Q: What does LDA give for SnMoSe4 (space group P2/m)?
A: The near-Fermi-level density of states (DOS, window half-width ≈ 0.2 eV) is 0.542 states/eV per atom.

Task: estimate the LDA result for Zn3STe2 (space group I4/mmm).
Answer: near-Fermi-level density of states (DOS, window half-width ≈ 0.2 eV) 0.265 states/eV per atom

Task: estimate the r²SCAN result for GeGa2Se2Te2 (space group I-4m2).
Answer: near-Fermi-level density of states (DOS, window half-width ≈ 0.2 eV) 0.372 states/eV per atom

Q: What does LDA give for NbSSe (space group P-3m1)?
A: The near-Fermi-level density of states (DOS, window half-width ≈ 0.2 eV) is 0.891 states/eV per atom.